According to r²SCAN+rVV10 with HSE06 band edges, Ca2GeO4(100) (Pnma) covered by InGaN2(110) (Pmc21) [wurtzite (10-10)] has a valence offset (film less substrate) of 2.10 eV and a conduction offset (film less substrate) of -1.76 eV.